{"compound": "In2GaAlSe6", "space_group": "Cm", "method": "DFT-PBE", "electron effective mass [mₑ]": 0.14}
{"compound": "KLaTi2O6", "space_group": "No. 25", "system": "keeping the KLaHf2O6 lattice", "method": "DFT-r2SCAN", "electron effective mass [mₑ]": 1.36}
{"compound": "Hg11Ga4P4Cl16", "space_group": "C2/m", "system": "+2% uniaxial strain along [001]", "method": "DFT (LDA)", "electron effective mass [mₑ]": 0.45}
{"compound": "WMoS3Se", "space_group": "P3m1", "system": "-1% biaxial strain in the (0001) plane", "method": "GFN1-xTB (tight binding)", "electron effective mass [mₑ]": 0.93}
{"compound": "zirconium titanate", "space_group": "No. 123", "method": "DFT-PBE", "remark": "doubtful", "electron effective mass [mₑ]": 2.13}
{"compound": "Ge2Si3", "space_group": "No. 44", "method": "DFT-r2SCAN", "electron effective mass [mₑ]": 0.27}
{"compound": "InSbSeTe2", "system": "sheet", "method": "revPBE", "electron effective mass [mₑ]": 0.33}
{"compound": "Ti2Ni2AlP", "space_group": "No. 160", "method": "DFT-PBEsol", "electron effective mass [mₑ]": 0.91}
{"compound": "Zr2GeSiO8", "space_group": "I-4", "system": "-2.4% uniaxial strain along [001]", "method": "DFT-PBE", "electron effective mass [mₑ]": 1.66}
{"compound": "HZO", "space_group": "No. 14", "system": "[001], [010] shear strain component = +2.25%", "method": "DFT (LDA)", "remark": "doubtful", "electron effective mass [mₑ]": 0.74}
{"compound": "InB7N8", "space_group": "No. 35", "system": "at 2 GPa", "method": "rev-vdW-DF2", "electron effective mass [mₑ]": 0.82}
{"compound": "GeSi3", "space_group": "No. 156", "system": "(0001) biaxial strain, ε_∥ = +3%, ε_⊥ = 0", "method": "DFT-r2SCAN", "remark": "doubtful", "electron effective mass [mₑ]": 0.13}
{"compound": "lanthanum tantalate", "space_group": "No. 13", "system": "under uniaxial strain of -0.5% in the [001] direction", "method": "DFT-PBEsol", "electron effective mass [mₑ]": 1.58}
{"compound": "GaAlBN3", "space_group": "No. 8", "method": "r2SCAN+D3(BJ)", "electron effective mass [mₑ]": 0.62}
{"compound": "alpha-tellurium dioxide", "space_group": "No. 92", "system": "under uniaxial strain of -3.6% in the [110] direction", "method": "DFT-r2SCAN", "electron effective mass [mₑ]": 0.84}
{"compound": "SnWO5", "space_group": "No. 6", "system": "(001) biaxial strain, ε = +0.5%", "method": "DFT-PBE", "remark": "doubtful: the gap is so narrow that the bands may be inverted", "electron effective mass [mₑ]": 0.46}